Relaxed structures from a DFT study of Pt on Ge's site at the 90° Shockley partial in Ge (Fd-3m)

They can include metastable forms and reference structures, such as a clean host or a free molecule. Learned potentials proposed many of the starting structures, and made any amorphous part.

The defect in the dipole's cell (Ge575Pt, charge +2), relaxed in r2SCAN:
576
Lattice="19.6782 -19.7375 0.0104 21.9969 19.7375 -0.0297 0 0 16.0607" pbc="T T T"
Ge 20.498 -16.854 0.009
Ge 22.783 -16.018 0.011
Ge 15.723 -13.569 0.007
Ge 22.689 -13.555 0.008
Ge 18.043 -12.742 0.01
Ge 24.97 -12.688 0.007
Ge 11.002 -10.306 0.013
Ge 18.013 -10.271 0.008
Ge 24.944 -10.241 0.005
Ge 20.335 -9.452 0.007
Ge 20.367 -6.988 0.011
Ge 27.268 -6.977 0.002
Ge 15.726 -6.162 0.003
Ge 22.69 -6.163 0.009
Ge 29.567 -6.163 -0.001
Ge 8.614 -6.147 0.007
Ge 15.831 -3.69 0.007
Ge 22.797 -3.704 0.016
Ge 29.619 -3.692 0.044
Ge 3.833 -2.88 0.017
Ge 18.203 -2.881 0.007
Ge 25.117 -2.868 0.011
Ge 18.523 -0.426 0.015
Ge 25.437 -0.423 0.013
Ge 1.125 0.413 0.021
Ge 20.858 0.413 -0.002
Ge 35.506 2.814 -0.01
Ge 7.67 2.919 -0.004
Ge 21.156 2.868 0.008
Ge 14.357 3.02 0.019
Ge 30.588 3.555 0.029
Ge 23.503 3.694 0.006
Ge 37.813 3.699 -0.014
Ge 16.661 3.761 0.007
Ge 30.639 6.065 0.011
Ge 16.724 6.199 0.008
Ge 23.616 6.158 0.004
Ge 32.986 6.922 -0.015
Ge 19.03 7.001 0.001
Ge 25.958 6.962 0.005
Ge 25.99 9.435 -0.002
Ge 12.156 9.465 -0.016
Ge 19.053 9.453 0.001
Ge 14.46 10.252 0.019
Ge 21.357 10.276 -0.007
Ge 28.32 10.255 0.007
Ge 14.432 12.686 0.046
Ge 21.32 12.738 -0.013
Ge 28.293 12.735 -0.007
Ge 16.721 13.505 -0.022
Ge 23.627 13.558 -0.014
Ge 23.525 16.022 -0.019
Ge 31.937 -2.993 0.147
Ge 3.491 -0.414 0.077
Ge 7.947 0.449 0.072
Ge 13.924 0.642 0.278
Ge 32.446 -0.646 0.664
Ge 11.602 0.649 1.308
Ge 34.772 -0.623 1.704
Ge 11.04 3.002 1.844
Ge 12.196 -6.087 1.943
Ge 12.232 -3.58 1.878
Ge 8.714 7.072 1.939
Ge 17.033 -16.856 2.01
Ge 19.332 -16.02 2.017
Ge 19.224 -13.558 2.014
Ge 26.12 -13.522 1.999
Ge 14.495 -12.799 2.013
Ge 21.529 -12.734 2.013
Ge 14.495 -10.301 2.008
Ge 21.495 -10.272 2.012
Ge 28.374 -10.24 1.984
Ge 16.833 -9.466 2.017
Ge 30.686 -9.478 1.993
Ge 9.837 -9.442 2.022
Ge 23.8 -9.438 2.014
Ge 30.68 -7.051 2
Ge 16.869 -6.984 2.024
Ge 23.829 -6.983 2.016
Ge 9.843 -6.931 2.011
Ge 19.213 -6.172 2.02
Ge 26.138 -6.162 2.01
Ge 5.036 -3.691 2.031
Ge 19.322 -3.702 2.03
Ge 26.23 -3.709 2.013
Ge 35.224 -3.01 1.997
Ge 21.667 -2.876 2.021
Ge 7.358 -2.828 2.042
Ge 14.675 -2.817 1.991
Ge 21.93 -0.417 2.025
Ge 28.738 -0.423 1.968
Ge 17.489 0.418 2.046
Ge 24.278 0.413 1.995
Ge 39.351 0.413 1.959
Ge 4.261 2.888 2.012
Ge 17.719 2.878 2.02
Ge 24.645 2.86 2.015
Ge 34.159 3.524 1.99
Ge 27.043 3.628 1.999
Ge 20.04 3.699 2.016
Ge 6.508 3.771 1.98
Ge 13.27 3.897 1.999
Ge 34.151 6.047 1.987
Ge 27.129 6.113 2.002
Ge 20.151 6.16 2.011
Ge 13.298 6.305 2.011
Ge 29.488 6.913 2.033
Ge 15.611 7.03 2.015
Ge 22.47 6.988 2.009
Ge 29.507 9.419 2.012
Ge 15.614 9.46 2.022
Ge 22.506 9.453 2.005
Ge 17.909 10.275 2.007
Ge 24.827 10.272 2.002
Ge 17.868 12.723 1.999
Ge 24.801 12.742 1.998
Ge 20.158 13.551 1.995
Ge 27.121 13.576 2
Ge 20.051 16.007 1.981
Ge 22.334 16.842 1.984
Ge 22.004 19.307 1.984
Ge 32.977 -6.283 2.093
Ge 28.536 -2.889 2.059
Ge 15.175 -0.384 2.09
Ge 4.667 0.434 2.083
Ge 31.697 2.751 2.1
Ge 32.965 -3.862 2.153
Ge 7.081 -0.357 2.196
Ge 31.052 0.35 2.387
Ge 11.741 -0.357 3.612
Ge 35.768 0.355 3.797
Ge 11.13 -2.766 3.912
Ge 38.176 -0.438 3.919
Ge 9.885 3.856 3.864
Ge 9.868 6.28 3.924
Ge 20.504 -16.851 4.025
Ge 22.787 -16.013 4.029
Ge 15.72 -13.583 4.015
Ge 22.682 -13.558 4.022
Ge 18.04 -12.752 4.019
Ge 24.973 -12.729 4.017
Ge 11.003 -10.307 4.025
Ge 18.015 -10.282 4.02
Ge 24.933 -10.282 4.017
Ge 20.336 -9.461 4.019
Ge 27.227 -9.464 4
Ge 13.33 -9.432 4.007
Ge 20.371 -6.995 4.022
Ge 27.228 -7.036 4.012
Ge 13.348 -6.927 3.986
Ge 29.54 -6.305 4.009
Ge 22.69 -6.166 4.021
Ge 8.684 -6.058 4.029
Ge 15.708 -6.133 4.028
Ge 29.568 -3.901 4.025
Ge 36.337 -3.769 4.028
Ge 22.797 -3.706 4.024
Ge 15.785 -3.65 4.04
Ge 8.671 -3.536 4.023
Ge 3.805 -2.889 4.027
Ge 18.177 -2.867 4.038
Ge 25.117 -2.883 4.018
Ge 3.469 -0.424 4.029
Ge 25.334 -0.424 4.015
Ge 1.14 0.42 3.998
Ge 27.645 0.383 3.97
Ge 28.155 2.81 4.05
Ge 35.48 2.824 3.968
Ge 14.293 2.91 3.986
Ge 21.16 2.871 4.027
Ge 7.618 3.019 4.014
Ge 16.607 3.705 4.023
Ge 23.506 3.701 4.018
Ge 37.804 3.683 3.98
Ge 16.702 6.161 4.023
Ge 23.622 6.168 4.016
Ge 32.993 6.921 4.005
Ge 19.013 6.976 4.017
Ge 25.967 6.974 4.006
Ge 12.157 7.077 4.011
Ge 19.043 9.432 4.011
Ge 12.15 9.5 4.016
Ge 26.007 9.455 4.005
Ge 14.47 10.24 4.037
Ge 21.347 10.263 4.012
Ge 28.343 10.292 4.01
Ge 21.311 12.725 4.004
Ge 28.341 12.789 4.003
Ge 16.724 13.522 4.015
Ge 23.616 13.546 4.003
Ge 23.506 16.008 3.993
Ge 18.907 16.845 3.988
Ge 18.484 -0.41 4.105
Ge 14.036 0.446 4.072
Ge 20.845 0.415 4.06
Ge 30.601 3.57 4.137
Ge 30.641 6.075 4.075
Ge 14.453 12.662 4.066
Ge 31.799 -3.007 4.162
Ge 8.045 0.63 4.298
Ge 31.228 -0.654 4.682
Ge 10.355 0.639 5.342
Ge 28.919 -0.647 5.75
Ge 34.903 -0.45 5.915
Ge 39.352 0.408 5.926
Ge 10.918 2.982 5.873
Ge 17.01 -16.864 6.023
Ge 19.316 -16.031 6.031
Ge 19.215 -13.566 6.031
Ge 26.117 -13.51 6.04
Ge 14.548 -12.744 6.023
Ge 21.522 -12.744 6.031
Ge 14.522 -10.264 6.012
Ge 21.486 -10.282 6.031
Ge 28.381 -10.257 6.003
Ge 23.79 -9.458 6.024
Ge 30.683 -9.461 6.034
Ge 9.837 -9.445 6.034
Ge 16.854 -9.448 6.025
Ge 16.887 -6.976 6.025
Ge 23.813 -7.006 6.029
Ge 30.681 -7.04 6.038
Ge 9.844 -6.94 6.033
Ge 19.227 -6.168 6.028
Ge 26.118 -6.203 6.021
Ge 12.191 -6.093 6.01
Ge 26.181 -3.765 6.027
Ge 5.017 -3.712 6.026
Ge 19.341 -3.703 6.033
Ge 12.22 -3.589 5.988
Ge 28.484 -3.022 6.005
Ge 21.687 -2.874 6.034
Ge 35.174 -2.922 6.01
Ge 7.32 -2.823 6.019
Ge 24.308 0.422 6.041
Ge 4.264 2.899 6.027
Ge 17.706 2.872 6.038
Ge 24.634 2.875 6.034
Ge 13.227 3.747 6
Ge 20.037 3.692 6.033
Ge 27.003 3.689 6.032
Ge 34.31 3.664 6.014
Ge 6.517 3.791 6.043
Ge 34.226 6.14 6.007
Ge 13.263 6.196 6.009
Ge 20.148 6.158 6.029
Ge 27.112 6.156 6.027
Ge 8.729 7.048 5.959
Ge 15.576 6.982 6.029
Ge 22.472 6.979 6.026
Ge 29.465 6.965 6.047
Ge 15.598 9.422 6.041
Ge 22.505 9.445 6.021
Ge 29.499 9.451 6.026
Ge 17.9 10.242 6.017
Ge 24.829 10.254 6.019
Ge 17.874 12.689 6.008
Ge 24.796 12.726 6.011
Ge 20.156 13.55 6.009
Ge 27.113 13.558 6.009
Ge 20.063 16.013 5.999
Ge 22.347 16.847 6.002
Ge 22.037 19.317 5.974
Ge 32.983 -6.27 6.074
Ge 32.957 -3.848 6.117
Ge 14.631 -2.816 6.073
Ge 6.799 -0.385 6.127
Ge 21.979 -0.419 6.051
Ge 4.494 0.429 6.064
Ge 17.319 0.426 6.116
Ge 31.987 2.799 6.12
Ge 14.893 -0.347 6.215
Ge 32.626 0.385 6.373
Ge 10.224 -0.39 7.622
Ge 27.944 0.344 7.839
Ge 10.851 -2.803 7.918
Ge 36.043 0.38 7.897
Ge 9.886 3.842 7.914
Ge 20.496 -16.855 8.042
Ge 22.782 -16.02 8.043
Ge 15.729 -13.564 8.037
Ge 22.687 -13.558 8.04
Ge 18.047 -12.738 8.04
Ge 24.969 -12.693 8.038
Ge 11.007 -10.296 8.043
Ge 18.016 -10.267 8.039
Ge 24.943 -10.248 8.036
Ge 13.343 -9.454 8.022
Ge 20.338 -9.45 8.038
Ge 27.246 -9.43 8.01
Ge 13.377 -6.965 8.001
Ge 20.373 -6.983 8.042
Ge 27.268 -6.99 8.028
Ge 15.73 -6.159 8.035
Ge 22.697 -6.16 8.038
Ge 29.577 -6.192 8.04
Ge 8.614 -6.146 8.038
Ge 29.616 -3.75 8.044
Ge 36.329 -3.798 7.991
Ge 8.528 -3.669 8.029
Ge 15.836 -3.687 8.04
Ge 22.811 -3.695 8.046
Ge 3.833 -2.88 8.049
Ge 18.209 -2.879 8.043
Ge 25.143 -2.875 8.036
Ge 25.528 -0.429 7.974
Ge 38.343 -0.435 7.968
Ge 28.213 2.807 7.989
Ge 35.52 2.819 8.02
Ge 7.668 2.918 8.027
Ge 21.161 2.869 8.046
Ge 23.508 3.694 8.047
Ge 37.823 3.705 8.017
Ge 16.658 3.763 8.04
Ge 30.65 6.092 8.034
Ge 16.723 6.201 8.041
Ge 23.617 6.158 8.041
Ge 9.86 6.265 7.97
Ge 32.998 6.937 8.013
Ge 12.159 7.043 8.013
Ge 19.029 7.003 8.033
Ge 25.961 6.956 8.046
Ge 25.991 9.432 8.037
Ge 12.155 9.466 8.02
Ge 19.052 9.454 8.032
Ge 14.463 10.244 8.046
Ge 21.357 10.278 8.026
Ge 28.32 10.257 8.038
Ge 21.32 12.739 8.019
Ge 28.293 12.736 8.024
Ge 16.726 13.502 8.005
Ge 23.627 13.558 8.018
Ge 23.526 16.022 8.014
Ge 18.903 16.831 8.002
Ge 3.489 -0.415 8.11
Ge 18.537 -0.425 8.06
Ge 1.123 0.412 8.056
Ge 7.945 0.449 8.102
Ge 20.88 0.412 8.053
Ge 14.354 3.023 8.05
Ge 30.623 3.593 8.053
Ge 14.438 12.675 8.07
Ge 31.927 -2.994 8.154
Ge 13.92 0.644 8.311
Ge 32.505 -0.649 8.631
Ge 11.598 0.649 9.34
Ge 34.794 -0.64 9.717
Ge 12.232 -3.58 9.908
Ge 11.038 3.002 9.875
Ge 17.035 -16.856 10.046
Ge 19.226 -13.556 10.046
Ge 26.119 -13.523 10.031
Ge 14.503 -12.792 10.043
Ge 21.531 -12.732 10.045
Ge 14.501 -10.295 10.039
Ge 21.499 -10.269 10.043
Ge 28.372 -10.241 10.016
Ge 16.838 -9.461 10.049
Ge 30.684 -9.479 10.037
Ge 23.803 -9.434 10.044
Ge 30.676 -7.056 10.043
Ge 23.837 -6.978 10.046
Ge 9.844 -6.929 10.041
Ge 26.147 -6.156 10.035
Ge 12.197 -6.085 9.974
Ge 26.254 -3.7 10.048
Ge 35.232 -3.026 10.016
Ge 14.675 -2.816 10.022
Ge 28.844 -0.435 9.954
Ge 24.412 0.398 10.023
Ge 39.355 0.414 10.009
Ge 4.26 2.888 10.044
Ge 24.674 2.854 10.045
Ge 34.175 3.538 10.017
Ge 27.074 3.603 10.046
Ge 20.041 3.701 10.049
Ge 6.507 3.77 10.012
Ge 13.268 3.899 10.03
Ge 27.144 6.103 10.047
Ge 34.161 6.058 10.015
Ge 20.15 6.162 10.043
Ge 13.296 6.306 10.044
Ge 15.609 7.032 10.047
Ge 22.47 6.988 10.043
Ge 8.713 7.072 9.972
Ge 29.509 9.423 10.042
Ge 22.506 9.454 10.037
Ge 17.907 10.276 10.037
Ge 24.828 10.272 10.037
Ge 17.868 12.724 10.03
Ge 24.801 12.742 10.031
Ge 20.158 13.552 10.027
Ge 27.121 13.576 10.032
Ge 20.051 16.007 10.014
Ge 22.334 16.843 10.018
Ge 22.007 19.308 10.027
Ge 19.333 -16.018 10.051
Ge 9.839 -9.439 10.053
Ge 16.876 -6.979 10.055
Ge 32.979 -6.3 10.11
Ge 19.221 -6.167 10.052
Ge 32.974 -3.885 10.145
Ge 5.035 -3.691 10.063
Ge 19.337 -3.696 10.062
Ge 21.689 -2.872 10.055
Ge 28.57 -2.896 10.057
Ge 7.357 -2.829 10.073
Ge 15.174 -0.383 10.121
Ge 22.014 -0.419 10.057
Ge 4.666 0.434 10.116
Ge 17.488 0.421 10.079
Ge 31.722 2.778 10.117
Ge 17.719 2.88 10.052
Ge 29.497 6.918 10.064
Ge 15.613 9.462 10.055
Ge 7.08 -0.357 10.227
Ge 31.151 0.368 10.337
Ge 11.738 -0.358 11.641
Ge 35.725 0.343 11.838
Ge 11.129 -2.767 11.942
Ge 9.885 3.856 11.896
Ge 15.717 -13.586 12.047
Ge 24.973 -12.724 12.049
Ge 24.935 -10.275 12.049
Ge 27.228 -9.455 12.032
Ge 13.333 -9.429 12.037
Ge 27.231 -7.022 12.046
Ge 13.35 -6.925 12.016
Ge 29.531 -6.271 12.049
Ge 38.15 -0.44 11.958
Ge 1.143 0.421 12.037
Ge 35.471 2.818 12.003
Ge 14.291 2.909 12.016
Ge 7.618 3.018 12.046
Ge 23.519 3.691 12.046
Ge 37.797 3.679 12.013
Ge 23.628 6.161 12.044
Ge 9.868 6.28 11.956
Ge 33.002 6.927 12.035
Ge 19.011 6.979 12.047
Ge 25.974 6.965 12.04
Ge 12.156 7.076 12.047
Ge 19.041 9.435 12.042
Ge 26.01 9.45 12.037
Ge 21.346 10.265 12.043
Ge 28.345 10.289 12.042
Ge 21.311 12.727 12.036
Ge 28.341 12.787 12.034
Ge 16.721 13.518 12.047
Ge 23.615 13.548 12.035
Ge 23.505 16.009 12.026
Ge 18.9 16.845 12.019
Ge 20.505 -16.85 12.058
Ge 22.788 -16.011 12.061
Ge 22.684 -13.555 12.053
Ge 18.039 -12.752 12.051
Ge 11.007 -10.302 12.055
Ge 18.017 -10.281 12.052
Ge 20.339 -9.458 12.05
Ge 20.379 -6.992 12.054
Ge 22.701 -6.16 12.053
Ge 8.684 -6.06 12.06
Ge 15.711 -6.131 12.058
Ge 29.585 -3.85 12.058
Ge 36.332 -3.775 12.057
Ge 22.817 -3.702 12.06
Ge 15.788 -3.648 12.069
Ge 8.67 -3.537 12.054
Ge 31.849 -3.022 12.147
Ge 3.803 -2.889 12.059
Ge 18.182 -2.865 12.066
Ge 25.145 -2.88 12.059
Ge 3.471 -0.424 12.064
Ge 18.502 -0.41 12.124
Ge 25.463 -0.437 12.084
Ge 27.844 0.305 12.05
Ge 14.031 0.446 12.099
Ge 20.875 0.412 12.075
Ge 28.223 2.795 12.116
Ge 21.17 2.87 12.053
Ge 16.604 3.708 12.052
Ge 30.653 6.086 12.103
Ge 16.701 6.164 12.054
Ge 12.149 9.497 12.052
Ge 14.467 10.243 12.069
Ge 14.447 12.666 12.097
Ge 30.635 3.586 12.167
Ge 8.046 0.629 12.33
Ge 31.153 -0.711 12.565
Ge 10.355 0.639 13.374
Pt 29.112 -0.498 13.931
Ge 34.809 -0.473 13.945
Ge 10.919 2.982 13.903
Ge 14.518 -10.27 14.043
Ge 28.38 -10.252 14.033
Ge 12.19 -6.094 14.04
Ge 12.219 -3.59 14.017
Ge 28.561 -2.861 14.047
Ge 35.167 -2.929 14.041
Ge 7.32 -2.824 14.049
Ge 39.337 0.406 13.958
Ge 34.29 3.648 14.049
Ge 13.229 3.744 14.031
Ge 34.215 6.128 14.04
Ge 13.265 6.191 14.039
Ge 8.728 7.051 13.989
Ge 22.505 9.443 14.048
Ge 17.898 10.243 14.05
Ge 24.828 10.257 14.045
Ge 17.871 12.69 14.041
Ge 24.796 12.728 14.038
Ge 20.153 13.551 14.04
Ge 27.113 13.557 14.04
Ge 20.056 16.013 14.03
Ge 22.341 16.847 14.033
Ge 22.027 19.317 14.006
Ge 17.007 -16.864 14.054
Ge 19.314 -16.029 14.062
Ge 19.218 -13.563 14.062
Ge 26.117 -13.507 14.07
Ge 14.54 -12.752 14.054
Ge 21.525 -12.736 14.062
Ge 21.495 -10.271 14.062
Ge 16.851 -9.452 14.055
Ge 30.679 -9.453 14.066
Ge 9.837 -9.448 14.065
Ge 23.802 -9.435 14.055
Ge 16.885 -6.979 14.055
Ge 23.834 -6.975 14.063
Ge 30.673 -7.027 14.067
Ge 9.844 -6.942 14.064
Ge 32.976 -6.265 14.108
Ge 19.227 -6.169 14.057
Ge 26.15 -6.152 14.057
Ge 32.947 -3.845 14.148
Ge 5.018 -3.712 14.056
Ge 19.342 -3.704 14.061
Ge 26.25 -3.688 14.078
Ge 21.688 -2.874 14.062
Ge 14.63 -2.817 14.101
Ge 21.992 -0.42 14.07
Ge 4.499 0.431 14.095
Ge 17.318 0.425 14.132
Ge 24.331 0.409 14.069
Ge 4.266 2.901 14.057
Ge 17.706 2.872 14.063
Ge 24.642 2.863 14.061
Ge 20.038 3.692 14.055
Ge 27.018 3.663 14.075
Ge 6.518 3.793 14.074
Ge 27.12 6.14 14.058
Ge 20.148 6.157 14.055
Ge 15.574 6.986 14.061
Ge 22.473 6.977 14.051
Ge 29.47 6.954 14.08
Ge 15.596 9.428 14.073
Ge 29.499 9.444 14.058
Ge 6.801 -0.385 14.159
Ge 14.892 -0.348 14.238
Ge 31.962 2.775 14.159
Ge 32.467 0.327 14.406
Ge 10.226 -0.39 15.653
Ge 10.853 -2.804 15.948
Ge 27.828 0.235 15.867
Ge 35.988 0.373 15.91
Ge 9.888 3.842 15.944
Ge 27.248 -9.423 16.04
Ge 13.373 -6.97 16.031
Ge 36.317 -3.795 16.03
Ge 38.306 -0.441 15.988
Ge 28.178 2.735 16.035
Ge 9.861 6.266 15.998
Ge 12.161 7.04 16.04
Ge 18.893 16.83 16.033
Ge 13.338 -9.461 16.052
Ge 8.53 -3.67 16.058
